DFT results

According to vdW-DF-cx, bulk Janus 3R-MoSSe has an average volume per atom of 18.6 Å³/atom.
At the r²SCAN level, HgCd2ZnSb4 (Pc) shows a formation energy from the elements of -0.05 eV/atom.